{"compound": "Co(EtCp)2 adsorbed on hydroxylated α-Al2O3(0001), with 15.3 bridging OH per nm²", "system": "adsorbed as the whole molecule, 0.73 per square nanometre", "method": "r2SCAN+rVV10", "shortest adsorbate-surface H(ads)···O(surf) contact (non-bonded) [angstrom]": 2.30, "largest Co-C bond length change upon adsorption [angstrom]": 0.037, "largest change in C–C bond distance upon adsorption [angstrom]": 0.017}
{"compound": "HNMe2 adsorbed on bare α-quartz SiO2(0001), closed by siloxane bridges", "system": "adsorbed as the whole molecule, 0.70 per square nanometre", "method": "r2SCAN+rVV10", "shortest adsorbate-surface H(ads)···O(surf) contact (non-bonded) [angstrom]": 2.42}